According to SevenNet-l3i5+D3(BJ) (machine-learned potential), ordered K1.5Rb0.5PdO2 [Cm] has a maximum zone-centre phonon frequency ω_max of the modelled cell of 491.6 1/cm and an enthalpy of mixing ΔH_mix from the Immm end members Rb2PdO2 and K2PdO2 of 5.197 meV atom⁻¹.
According to PET-OMAD-S (machine-learned potential), Mo1 N6 Ta5 [P-6] (remark: without LO-TO splitting) has a highest-frequency Γ mode without LO–TO splitting of 697 1/cm.
At the MACE-MPA-0 (machine-learned potential) level, As1 B3 P1 Sb1 [P3m1] shows an elastic stiffness constant C44 of 56.47 GPa, a Poisson's ratio (Hill) of 0.308, an empirically estimated Vickers hardness of 9.608 GPa, a longitudinal sound speed in the polycrystalline material of 6.841 km/s, a vt (polycrystal) of 3.600 km/s and an elastic Debye temperature θD of 489.7 K.
At the B3LYP level, Ca1 Cd1 O8 Sn3 [Cm] shows a calculated band gap of 3.88 eV.
According to HSEsol+SOC, In1 Pt2 Zn1 [Pmmm] has a volume of 15.5 A^3/atom.
According to LAK, H4 Pd1 Sr2 [I4/mmm] has a hole effective mass (harmonic mean over directions) of 1.073 m0.
At the GGA-PBEsol level, CsScCdBr6 [P312] shows a lowest q = 0 optical phonon frequency ν_opt (minus sign if imaginary) of 30.40 1/cm, a mean high-frequency relative permittivity of 3.279, a direction-averaged n(0) of 1.811 and an optical birefringence (extraordinary minus ordinary) of -0.185.
At the rVV10 level, HfZrS4 [P2/m] (-2% uniaxial strain along [010]) shows a volume of 22.9 A^3/atom.
At the DFT-LDA level, Cu1 Pt1 [P4/mmm] shows a volume of 13.0 A^3/atom.
According to GGA-PBEsol, Cu1 Pd2 Ti1 [I4/mmm] has a density of states within about 0.2 eV of the Fermi energy of 0.466 states/eV per atom, an average band velocity magnitude at EF of 4.164 10⁵ m/s, a GH of 81.64 GPa, a Young's modulus (Voigt–Reuss–Hill average) of 214.7 GPa, an elastic stiffness constant C11 of 258.5 GPa and an elastic stiffness constant C12 of 166.0 GPa.
At the SCAN+rVV10 level, C4 Ge1 Hf2 Ti1 [P3m1] shows a volume of 14.1 A^3/atom.
At the PET-OMAD-S (machine-learned potential) level, Ga2 S2 Se1 [Imm2] shows a volume of 22.2 A^3/atom.
At the PET-MAD-S 1.6 (machine-learned potential) level, ordered CdS0.6Se0.4 [R3m] shows a Tr(κL)/3 at 300 K of 5.314 W m-1 K-1, a 300 K lattice thermal conductivity (LTC) transverse to the c axis of 5.785 W m-1 K-1, a c-axis lattice thermal conductivity at 300 K of 4.372 W m-1 K-1 and a Tr(κL)/3 at 300 K with zero isotopic mass variance of 5.463 W m-1 K-1.
At the PET-OMat-S (machine-learned potential) level, Na2HgGeSSe3 [Cm] shows a bulk modulus B0 of 22 GPa.
At the HSE level, Ni2 Pt1 Si2 [P4/mbm] shows a calculated band gap of 0.00 eV.
According to GGA-PBEsol, Au4 V1 [I4/mmm] (+1.5% (001) biaxial strain) has a density of states within about 0.2 eV of the Fermi energy of 0.636 states/eV per atom, a strain energy of 3.100 meV atom⁻¹ and a direction-averaged in-plane stress σip (positive for tension) of 2.131 GPa.
At the HSE level, Al3 As6 Ga2 In1 [P3m1] shows a volume of 23.8 A^3/atom.
According to PET-OMat-S+D3(BJ) (machine-learned potential), Ag1 Hg2 In1 S1 Se3 [Cm] has a GH of 13.01 GPa, a Young's modulus (Voigt–Reuss–Hill average) of 35.70 GPa, a Poisson's ratio (Hill) of 0.372, a longitudinal sound speed in the polycrystalline material of 3.087 km/s, a vt (polycrystal) of 1.393 km/s and an elastic Debye temperature θD of 154.7 K.
At the r²SCAN level, Ag1 As1 Ga2 Se2 [I-4m2] shows a heat of formation of -0.49 eV per atom.
At the GGA-PBEsol level, Ba1 Mg3 O4 [Pm-3m] shows a bulk modulus B0 of 111 GPa.
According to GFN1-xTB (tight binding), Ge1 Si5 [P3m1] has a volume of 22.3 A^3/atom.
According to GGA-PBEsol, C2 La1 Pt1 [Amm2] (remark: without LO-TO splitting) has a highest-frequency Γ mode without LO–TO splitting of 1336 1/cm.
According to PET-OMAD-S (machine-learned potential), YRh2Sn [I4/mmm] (+4.5% shear strain between [110] and [001]) (remark: without LO-TO splitting) has a highest-frequency Γ mode without LO–TO splitting of 210 1/cm.
At the LMBJ level, Ca1 Cl2 I2 Rb2 [I4/mmm] (under 4.5 GPa) shows a calculated minimum direct band gap of 5.003 eV.